Calculations on LaNiO2(O2) (P-1) with r2SCAN+U yield a magnetic moment of 0.00 μB per atom.

Calculations on LaNiTeO6 (C2) with DFT-r2SCAN (remark: the magnetic order is undecided) yield a magnetic moment of 0.11 μB per atom.

Calculations on Ni19Ge12 (C2) with DFT-r2SCAN yield a magnetic moment of 0.00 μB per atom.

Calculations on L11 NiCu with OFR2 (remark: the magnetic order is undecided) yield a magnetic moment of 0.00 μB per atom.

With r2SCAN+rVV10, we obtain for La2MgTiO6 (P21/c) a magnetic moment of 0.00 μB per atom.

Calculations on Ca3Ti2O7 (Cmc21) with DFT-r2SCAN yield a magnetic moment of 0.00 μB per atom.

Calculations on CdSnAsP (Cc) with DFT-r2SCAN yield a magnetic moment of 0.00 μB per atom.

Calculations on Fe7Co (P4/mmm) with r2SCAN+rVV10 yield a magnetic moment of 2.52 μB per atom.